Computed values

CaTiPbO5 [No. 2]; DFT (r2SCAN); formation energy per atom -2.4 eV per atom
TaW2Mo4 [No. 107]; r2SCAN+D3(BJ) (remark: doubtful: it includes the strain energy of another functional's geometry); formation energy per atom -0.1 eV per atom
Mg3ZnAl [C2/m]; rev-vdW-DF2 (remark: doubtful: it includes the strain energy of another functional's geometry); formation energy per atom 0.0 eV per atom
PbGeSi7C [Pm]; MS0 (remark: doubtful: it includes the strain energy of another functional's geometry); formation energy per atom 0.3 eV per atom